[HSE06 hybrid DFT] Pt2ZnSi2 in C2/m, (110) face, 4.1 Å thin film (remark: doubtful: it includes the strain energy of another functional's geometry): surface formation energy = 1.42 J m⁻²
[WC] ordered chalcopyrite ZnSnP2, vanadium at the Sn position, 1 out of 8: total magnetic moment per cell = 1 Bohr magnetons, largest on-site spin moment = 1.209 Bohr magnetons
[r2SCAN meta-GGA] Zr6MnIn2 in P-62m, neutral In vacancy, 27-atom cell: electronic density of states near the Fermi level (within about 0.4 eV) = 1.110 states/eV per atom
[r2SCAN meta-GGA] CoPdNi2 in Cm, neutral Ni-on-Co antisite, 36-atom cell, from the pure elements: ΔE_f = 0.18 eV
[DFT (PBEsol)] Hf2ZrC2N in P-3m1, (11-20) face, 9.8 Å thin film: surface formation energy = 3.56 J m⁻²
[MS-B86bl] VCo4Al5 in P4/mmm, point defect v_Co[0] (site 2 of 2), cell size N_atoms = 40: electronic density of states near the Fermi level (within about 0.4 eV) = 0.453 states/eV per atom
[MS-PBEl] LaThPt4Si4 in C2/m: electronic density of states near the Fermi level (within about 0.4 eV) = 0.549 states/eV per atom
[HSE06 hybrid DFT] CaAl2Te4 in I422, (100) face, 16.0 Å thin film: surface formation energy = 0.12 J m⁻²
[r2SCAN+rVV10] TaMoNiAl in F-43m, (110) surface, 6.5 Å film: E_vac − E_F = 4.60 eV
[DFT (PBEsol)] Sc2AsSe in R-3m: electronic density of states near the Fermi level (within about 0.2 eV) = 0.407 states/eV per atom, average Fermi velocity = 5.788 10⁵ m/s, isotropic shear modulus μ (Hill approximation) = 56.96 GPa, E_VRH = 141.0 GPa, elastic modulus C11 = 163.3 GPa, elastic modulus C12 = 46.40 GPa
[r2SCAN meta-GGA] TaNbAu in Ima2: formation energy from the elements = 0.09 eV/atom
[LDA+U] Pb2SnS3, (100)-oriented film, t_film ≈ 8 Å, surface ∥ parent {110}_cubic, outermost Pb → Hg: calculated minimum direct energy gap = 0.405 eV